Computed values

TaW2 (Fmmm) (+1.5% strain applied along the [010] axis) was studied in PET-OMAD-S (machine-learned potential), where its strain-induced change in total energy equals 2.563 meV atom⁻¹ and its applied uniaxial stress (σ > 0 for tension) equals 3.454 GPa.
Na3AsSe3 (R3c) was studied in SevenNet-l3i5+D3(BJ) (machine-learned potential), where its volume equals 24 Å³ per atom.
zinc-blende gallium antimonide (+0.8% strain applied along the [001] axis) was studied in PET-OMat-S (machine-learned potential), where its volume equals 30 Å³ per atom.
PbZnSeTe (R3m) (keeping the CaZnSeTe lattice) was studied in DFT (PBEsol), where its ⟨d_NN⟩ equals 2.804 Å and its avg. NN distance at the Pb site (6 neighbors) equals 3.069 Å.
Sr2FeBiO6 (P4/mmm) (keeping the Sr2FeNbO6 lattice) was studied in DFT (r2SCAN), where its magnetization M equals 0.5 μB/atom.
Co3Ta2Si4 (P-3m1) was studied in MACE-MPA-0 (machine-learned potential), where its lowest zone-center optical phonon frequency (negative if imaginary) equals 77.56 cm-1.
Within DFT (PBE), anatase-type tin dioxide (remark: doubtful) is found to have a directional harmonic mean hole mass ⟨1/m_h*⟩⁻¹ of 4.023 m0.
Within DFT (LDA), Mg3Zn2O5 (R-3m) is found to have a directional harmonic mean hole mass ⟨1/m_h*⟩⁻¹ of 1.165 m0.